Computed values

## amorphous gallium-zinc oxide (2:1 Ga:Zn), O atom (bonded to 2 Ga and 1 Zn; 2.65 Å from the defect) at an O vacancy holding two H (charge 0; as two H on metals; the missing O was bonded to 3 Ga; nearest metals Ga at 1.8 Å, Ga at 2.1 Å, Ga at 2.2 Å, Zn at 3.4 Å and Ga at 3.5 Å)
LAK on r²SCAN geometries results
remark: such values missed their lab check; a learned potential made the glass
quadrupole coupling C_Q of ¹⁷O: 5.05 MHz

## amorphous InGaZnO_x (In/Ga/Zn molar ratio 4/1/1), O atom (bonded to 1 In and 2 Zn; 3.66 Å from the defect) at an O vacancy holding one H (charge +1; as H on metal; the missing O was bonded to 2 In, 1 Ga and 1 Zn; nearest metals Ga at 1.9 Å, In at 2.3 Å, Zn at 2.5 Å, In at 2.7 Å and In at 3.9 Å)
HSE06 on r²SCAN geometries results
remark: such values missed their lab check; a learned potential made the glass
quadrupole coupling C_Q of ¹⁷O: 5.40 MHz